Simulation summary

Formula  Symmetry  Theory  Result
tetragonal LaHgGa2Al4  P4/mmm  PBEsol+D3  formation energy -0.25 eV/atom
Zn4NiAuGa2  P4/mmm  SevenNet-l3i5 (machine-learned potential)  lowest optical phonon at the zone centre (negative if imaginary) -54.96 cm⁻¹